Simulation summary

Formula  Space group  System  Method  Electron work function [eV]
(0001) 2H-niobium disulphide surface  -  -  optB86b-vdW  6.3
(131) orthorhombic CaCoSi₂ surface  Cmcm, #63  spin polarisation off  r2SCAN  3.9
Y5Si4  Pnma  (010) surface  LDA  4.7
(101) tetragonal Li₈Ga surface  I4/mmm, #139  -  r2SCAN  2.9
(101) tetragonal TaCo₄Al₃ surface  I4/mmm, #139  -  r2SCAN  4.5
(210) CsCl-type MgRh surface  Pm3̄m, #221  -  r²SCAN+rVV10  4.0
(102) tetragonal La₃Al₂O₇ surface  I4/mmm, #139  -  r2SCAN  2.5
(110) B27 titanium monosilicide surface  -  -  r2SCAN  4.1
(001) tetragonal Na₅Ir₈B₈ surface  I4/mmm, #139  -  r²SCAN+rVV10  2.5
L12 Pt3Sn  Pm-3m  (111) surface  r2SCAN  5.2
(001) orthorhombic ReRu₂Ir surface  Cmcm, #63  -  r2SCAN  5.3
(301) orthorhombic Ta₂WCo₃Ga₂As surface  C222, #21  spin polarisation off  r2SCAN  4.5
LuHgHf2N2  P63/mmc  (10-14) surface  r2SCAN  3.9
(110) tetragonal Rh₃Nb₄O₁₄ surface  P4₂/mnm, #136  -  r2SCAN  5.6
NiPd3Be4  P4/mmm  (104) surface, no spin  r2SCAN  5.0
(0001) hexagonal Ti₃Ta₂Ir₃O surface  P6₃/mcm, #193  -  PBEsol  4.2
(111̄) monoclinic Co₃AlSi₅ surface  C2/c, #15  spin polarisation off  r2SCAN  4.5
(100) triclinic MnFe₄Ga surface  P1̄, #2  -  r2SCAN  4.6
(112̄2) hexagonal Mg₂CuZn₃ surface  P6₃/mmc, #194  -  r2SCAN  4.2
(110) orthorhombic ThFe₂B₂ surface  Fddd, #70  spin polarisation off  r2SCAN  4.3
(1̄22) triclinic Pt₁₄CuGe surface  P1̄, #2  -  r2SCAN  5.6
Y7Ga16Sb  P6/mmm  (11-22) surface  r2SCAN  4.0
NiCuGe2  Pmma  (110) surface, no spin  r2SCAN  4.6
(0001) hexagonal Ba₅Bi₃ surface  P6₃/mcm, #193  -  r²SCAN+rVV10  1.6